Task: estimate the HSE result for the Sc₈RuCu₂(110) surface [C2/m] (thickness t = 13.4 Å).
Answer: computed band gap 0.00 eV

Task: estimate the HSE result for PdFeOTe [P4/nmm].
Answer: computed band gap 0.00 eV

Q: What does r²SCAN give for the Pb₃SnS₂Se₂(110) surface [P4/mmm] (thickness t = 6.0 Å)?
A: The computed band gap is 1.72 eV.

Task: estimate the r²SCAN result for chalcopyrite CuBSe₂.
Answer: computed band gap 1.72 eV